Simulation summary

compound, symmetry, system, functional, remark, result
Ir2CoPt, "P4mm, no. 99", "Al incorporated on the Co sublattice, 1/8 substitution", PBEsol, -, energy of substitution -1.7 eV
rock-salt scandium monosulfide, "Fm-3m, no. 225", -, HSE06, -, density of states within about 0.4 eV of the Fermi energy 0.413 states/eV per atom
Ti4N3, I4/mmm, "(100) surface, 8.4 Å film", r2SCAN, -, workfunction 2.9 eV
ZrIr2, "I4_1/amd, no. 141", "(001) face, 6.2 Å thick film", HSE06, -, density of states within about 0.2 eV of the Fermi energy 0.768 states/eV per atom
LaTaSi3, -, "(11-20) film, about 9 Å thick (on the ordered crystal's own axes), with Ge for the outermost Si", HISS, -, theoretical energy band gap 0.0 eV
strontium zirconate, "Pnma, no. 62", "Mo incorporated on the Zr sublattice, dopant: Mo, 25%", SCAN, -, net μ_spin per cell 2 Bohr magnetons; largest local spin magnetic moment μ_spin 1.575 Bohr magnetons
Ca2TeCl2, P-3m1, "(11-20) surface, 9.0 Å film", HSE06, -, theoretical energy band gap 3.4 eV
Mo2VReTe8, "Pmm2, no. 25", "Br incorporated on the Te sublattice (next to 2 Mo and 1 Re), dopant: Br, 12.5%", rVV10, doubtful, net μ_spin per cell 0.736 Bohr magnetons
Ge2SbTeSe2, "Pm, no. 6", -, r2SCAN, doubtful: it includes the strain energy of another functional's geometry, ΔH_mix relative to Ge2SbSe3 (P21/m) and Ge2SbTe3 (P21/m) 14.64 meV/atom
Sc3Se, "I-4, no. 82", -, PBEsol, -, density of states within about 0.4 eV of the Fermi energy 1.190 states/eV per atom
Sb2SeTe2, -, "neutral Te antisite on the Se site in a sheet, 20-atom supercell", HISS, doubtful, electron affinity χ 4.5 eV
Mg2In4Ga, "P1, no. 1", "Si incorporated on the In sublattice (site 8 of 8), 1/16 substitution", r2SCAN, -, lattice constant a 6.349 angstrom; lattice parameter b 7.159 angstrom; cell length c 7.646 angstrom; average distance from the dopant site to its 12 nearest neighbors 3.136 angstrom; ΔV/V (per-atom volumes) -1.442 %
lacunar spinel V4GeSe8, -, -, PBEsol, -, bulk modulus K 70 GPa
TaNb2, -, "thin (001)-oriented layer, approx. thickness 10 Å, V instead of the outermost Nb", LDA, -, density of states within about 0.2 eV of the Fermi energy 1.285 states/eV per atom
CaCo3B2, "P6/mmm, no. 191", "neutral Co vacancy, 36-atom supercell, elemental reference states", PET-OMat-S (machine-learned potential), -, formation enthalpy 2.1 eV
LaGaAl, "P6_3/mmc, no. 194", "Ge incorporated on the Ga sublattice, 1/8 substitution", PET-OMAD-S (machine-learned potential), -, energy of substitution -0.6 eV
B2 TiRu, "Pm-3m, no. 221", "As incorporated on the Ti sublattice, 1/16 substitution", HLE17, "doubtful: the average over energy may be far from the value at the Fermi level itself, and can even change the other way", density of states within about 0.4 eV of the Fermi energy 0.558 states/eV per atom
ordered Ta0.5Nb0.5Ge2, "C2/m, no. 12", -, r2SCAN, -, density of states within about 0.2 eV of the Fermi energy 0.272 states/eV per atom
CaZnGe, "P-62m, no. 189", "(10-10) face, 17.9 Å thick film", HISS, -, theoretical energy band gap 0.0 eV
BaSrBi2Cu2S6, Amm2, -, WC, doubtful, hole effective mass mh* harmonically averaged over directions 1.799 m0
VWAl, "P3m1, no. 156", -, HSE06, -, theoretical energy band gap 0.0 eV
GaAl2Sb3, "Cc, no. 9", "(010) face, 13.0 Å thick film", PET-OMat-S (machine-learned potential), -, surface energy per unit area 0.5 J/m^2
LaYCo2, "Amm2, no. 38", -, PBEsol, -, density of states within about 0.2 eV of the Fermi energy 0.811 states/eV per atom; mean Fermi velocity ⟨vF⟩ 1.669 10⁵ m/s; arithmetic mean of the Voigt and Reuss shear moduli 20.13 GPa; VRH Young's modulus 54.31 GPa; Poisson's ratio νH in the Hill approximation 0.349; polycrystalline longitudinal sound velocity 3.489 km/s
tetragonal indium monotelluride, "I4/mcm, no. 140", "Hf incorporated on the In sublattice (10-fold site), 1/16 substitution", r2SCAN, doubtful: the cell's symmetry or starting geometry may have kept it from a lower structure, energy of substitution 1.5 eV
Ag2CdSnSe4, "Pm, no. 6", -, r2SCAN, -, lattice constant a 7.063 angstrom; lattice parameter b 4.228 angstrom; cell length c 7.573 angstrom; conventional unit cell angle β 90.44 degrees
HfZr3NbN5, "I4mm, no. 107", "neutral Hf antisite on the Zr site (site 3 of 3), 50-atom supercell, elemental reference states", PET-OMAD-S (machine-learned potential), "doubtful: the cells may differ in a second way, such as a distortion that only some of them made, so their differences needn't come from the stated change", formation enthalpy -0.1 eV
MnNiSe3, "R-3, no. 148", -, mBEEF, not the ground state, magnetization M 1.0 μB per atom
Mg4RhNi, "I422, no. 97", "(100) face, 6.2 Å thick film", HSE06, doubtful, density of states within about 0.2 eV of the Fermi energy 0.333 states/eV per atom
YRh2Sn, "I4/mmm, no. 139", -, MACE-MPA-0 (machine-learned potential), doubtful: it relaxed to a cell whose proportions differ from the given one's by over 8%, mean atomic volume 19 Å3/atom
Mg3Pd4Al, "I4/mmm, no. 139", "neutral Pd antisite on the Mg site (14-fold site), 32-atom supercell", r2SCAN, -, maximum host-atom displacement 0.060 angstrom
Au7Al3, P63mc, "In substituting for Al, 1 in 12", r²SCAN+SOC, doubtful: it includes the strain energy of another functional's geometry, energy of substitution 0.6 eV
ordered CsCuS0.5Se0.5, "Amm2, no. 38", -, r2SCAN, -, mean atomic volume 35 Å3/atom